{"compound": "amorphous SiO2 with 4.1 OH/nm²", "system": "reaction [C4H10O3P]* + Mo(CO)6 → [C4H10O3P]Mo(CO)5* + CO at a full inhibitor layer of butylphosphonic acid (bound by BuPO3H2 + OH* → PC4H10O3* + H2O; 3.4 per nm²), less one molecule per cell,, 1.45 nm² supercell, gas pressure 10 Pa", "method": "transition-state theory on optB88-vdW//r²SCAN+rVV10", "remark": "not checked against measurements; an unconfirmed saddle; one patch of a glass that a learned potential made; the slab has a lower form; with estimated vibrations", "kB T² d ln k/dT for the reaction from the adsorbed state at 250 °C [eV]": 1.32, "log10[k(250 °C)/s⁻¹] for the adsorbed precursor state reacting": -0.4, "log10 of the rate constant of the reverse reaction in s⁻¹ at 250 °C": 6.9, "log10 of the reactive sticking probability at 250 °C": -5.8}